First-principles data

a-InGaZnO4, O atom (neighbours Ga at 1.81 Å (which has 4 O), In at 2.06 Å (4 O), In at 2.15 Å (6 O); 3.75 Å from the defect) at interstitial H (charge -1; as H on metal; nearest metals In at 1.9 Å, In at 2.2 Å, Ga at 2.6 Å, Ga at 2.6 Å and Zn at 2.8 Å) by LAK ΔSCF on r2SCAN geometries (remark: not checked against measurements; a learned potential made the glass; usually not the lowest form at this charge; without the cell's charged background, about 0.2 eV higher per unit of positive charge) → O 1s XPS binding energy shift vs. the mean over O atoms in the defect-free film -0.27 eV
α-cristobalite SiO2(101) with 4.9 single silanols per nm², O atom (in C9H17N2O3Zr; bonded to C and O; accepting an H bond from O) of the adsorbed product of the step O-Zr(C5H5)(NMe2)2* + O3 → O-Zr(C5H5)(NMe2)(NMeCH2-OOOH)* (earlier: ZrCp(NMe2)3 binds at O-H and loses NMe2 as HNMe2), coverage 0.61 per nm² by PBEsol ΔSCF on r2SCAN+rVV10 geometries (remark: not checked against measurements; the product may have lower forms; less sure, as electrons probably drifted into a level that the hole pulls down) → chemical shift ΔE_b of the oxygen 1s binding energy relative to oxygen bonded to oxygen in O3 vapour -2.81 eV